Within r²SCAN, a (001) film of TiTa2Ge6 (about 14 Å thick ({0001} on the underlying hexagonal axes)) is found to have a density of states N(E) averaged over approximately EF ± 0.2 eV of 0.632 states/eV per atom.
Within HSE06, S5 Sn4 (I4/m) is found to have a density of states N(E) averaged over approximately EF ± 0.2 eV of 0.321 states/eV per atom.
Within HSE06, the (11-20) face of Ag1 Al3 Cu4 (P3m1) (film 5.5 angstroms in thickness) (remark: doubtful: the k-mesh, or the interpolation on it, may be too coarse) is found to have a density of states N(E) averaged over approximately EF ± 0.2 eV of 0.292 states/eV per atom.
A (11-20) film of Pd2AsTe (about 8 Å thick) was studied in HSE12s, where its density of states N(E) averaged over approximately EF ± 0.2 eV equals 0.358 states/eV per atom.
The (0001) face of Al1 Au1 (P63/mcm) (film 7.1 angstroms in thickness) was studied in optB88-vdW (remark: doubtful), where its density of states N(E) averaged over approximately EF ± 0.2 eV equals 0.366 states/eV per atom.
Within HISS, the (311) face of Cu3Au-type Ni3In (film 4.4 angstroms in thickness) is found to have a density of states N(E) averaged over approximately EF ± 0.2 eV of 0.336 states/eV per atom, a near-EF spin polarization of -3.77 % and a highest spin magnetic moment among all atomic sites of 0.976 Bohr magnetons.
Co2 Fe1 Ni1 (R3m) was studied in r²SCAN, where its density of states N(E) averaged over approximately EF ± 0.2 eV equals 0.734 states/eV per atom, its mean magnitude of the group velocity on the Fermi surface equals 3.775 10⁵ m/s, its near-EF spin polarization equals -64.69 % and its highest spin magnetic moment among all atomic sites equals 2.885 Bohr magnetons.
Within r²SCAN, the (11-20) face of Mg2 Pd3 Sn2 (R3m) (film 6.7 angstroms in thickness) is found to have a density of states N(E) averaged over approximately EF ± 0.2 eV of 0.443 states/eV per atom.